Computed values

When ZrTaNbMoS8 in Pmm2 is calculated with TM (remark: doubtful: it includes the strain energy of another functional's geometry), the formation energy is -1.15 eV per atom.
We ran r2SCAN+rVV10 on ZrNbI6 in P-31m, no. 162 (at the lattice parameters of ZrVI6) (remark: doubtful: a missing or small moment may come from starting with too little spin, or none) and found that its density of states within about 0.2 eV of the Fermi level is 1.134 states/eV per atom.
We ran optB88-vdW on SrPdIn3Ga in Cm, no. 8 (-1% [010] uniaxial strain) and found that its density of states within about 0.4 eV of the Fermi level is 0.403 states/eV per atom.
When Tl2CdGeO4 in I-4, no. 82 is calculated with LDA (remark: doubtful: it includes the strain energy of another functional's geometry), the formation energy is -1.31 eV per atom.